DFT results

| Crystal | Symmetry | lab value | Method | Result |
|---|---|---|---|---|
| CuAu-ordered CuGaTe2 | - | CuGaTe2 (chalcopyrite, I-42d): band gap 1.23 eV | HSE | computed bandgap energy 0.7 eV |
| CuAlGeSe4 | #82 | CuAlGeSe4 (tetragonal): density 4.76 g/cm³ (calculated from lattice parameters, X-ray) | r2SCAN+rVV10 | D_calc 4.95 g/cm³; E_compound − E_competing phases -13 meV atom⁻¹; cohesive energy 3.81 eV atom⁻¹ |
| BiNbSe2 | #187 | - | r2SCAN+rVV10 | photon-energy span of the optically clear window above the lowest-lying plasmon mode 0.00 eV; width of the energy window where the principal components of Re ε differ in sign 0.05 eV; C*ab 9; L* 70; colour coordinate a* 0.00; CIE 1976 colour parameter b* -9 |
| CsBa2SnS4Cl | #140 | CsBa2SnS4Cl (α, monoclinic): density 4.182 g/cm³ (calculated from X-ray cell) | r2SCAN+rVV10 | D_calc 4.25 g/cm³; E_compound − E_competing phases -16 meV atom⁻¹; cohesive energy 4.34 eV atom⁻¹ |